Crystal & Space group & Method & Mass density [g/cm3] & Energy relative to the most stable decomposition products [meV/atom] & Crystal binding energy relative to isolated atoms [eV per atom] & DOS(EF) [per eV per atom] \\
\hline
In3Al2N5 & P3 & r2SCAN & 5.75 & 75 & 4.47 & 0.01 \\